Computed values

[TASK on r2SCAN+rVV10 geometries] short-circuited W(110)/Hf0.5Zr0.5O2(001)/W(110) capacitor with a polar Pca2_1 film, 8 cation planes thick, ordered alloy, bcc W strained to fit the film, abrupt single-domain model, polarization counted from cubic fluorite, with 1 O removed for each outermost cation at its top interface, at the top electrode (remark: the same calculation in r2SCAN+rVV10 missed its lab check; includes any change in the interface's bonding): switching-induced shift of the electron injection barrier (P away from minus toward the electrode) = 1.23 eV
[PBEsol with a finer k-mesh on r2SCAN+rVV10 geometries] a shorted capacitor of tetragonal (P4mm) PbTiO3 (001) between RuO2-ended SrRuO3(001) electrodes, 17 cation planes thick, ending in PbO, at -3% biaxial strain, cubic perovskite SrRuO3 strained to fit the film, abrupt single-domain model (remark: the same calculation in r2SCAN+rVV10 missed its lab check; sensitive to spin; carriers spilled into the film in r2SCAN+rVV10, so barriers and fields reflect a pinned band edge, not the interface; includes any change in the interface's bonding): switching-induced shift of the electron injection barrier (P away from minus toward the electrode) = 1.60 eV
[r2SCAN+rVV10] wurtzite AlN(0001) film sandwiched between two Al(001) electrodes under short-circuit boundary conditions, 8 cation layers thick, fcc Al strained to match the film, abrupt interfaces, single domain (remark: this method missed its lab check; an electrode reconstructed; includes any change in the interface's bonding): switching-induced shift of the electron injection barrier (P away from minus toward the electrode) = -0.04 eV, electron barrier change ΔΦn upon switching, scaled to the thick-film limit (polarization away from the electrode minus toward it) = -0.04 eV, effective screening length of the electrodes = -0.001 angstrom
[r2SCAN+rVV10] short-circuited NiSi2(111)/wz-ZnO(0001)/NiSi2(111) heterostructure with each electrode terminated by its Si plane, ferroelectric thickness 8 cation layers, mismatch strain applied to fluorite-phase NiSi2, abrupt junctions, one domain (remark: this method missed its lab check; carriers spilled into the film in r2SCAN+rVV10, so barriers and fields reflect a pinned band edge, not the interface; includes any change in the interface's bonding): switching-induced shift of the electron injection barrier (P away from minus toward the electrode) = -0.73 eV, electron barrier change ΔΦn upon switching, scaled to the thick-film limit (polarization away from the electrode minus toward it) = -0.70 eV, effective screening length of the electrodes = -0.036 angstrom